bare amorphous HfO$_{2}$ substrate, reaction [C4H9S]* + Hf(NMe2)4 → NMe2* + [C4H9S]Hf(NMe2)3 (Hf(NMe2)4 = tetrakis(dimethylamido)hafnium) at a full inhibitor layer of butanethiol (bound by BuSH → C4H9S* + H*; 0.8 per nm²), 1.19 nm² cell, gas at 10 Pa / transition-state theory on r2SCAN+rVV10 (remark: not checked against measurements; no saddle was found; one patch of a glass that a learned potential made; the products lie above the transition state; with estimated vibrations) / log10 of the reactive sticking coefficient at 250 °C: -1.9